First-principles data

NpLiRbSe3 (Cmcm)
functional: r²SCAN+rVV10
Li–Se nearest-neighbor distance: 2.51 Å
Np–Se nearest-neighbor distance: 2.84 Å
Rb–Se nearest-neighbor distance: 3.44 Å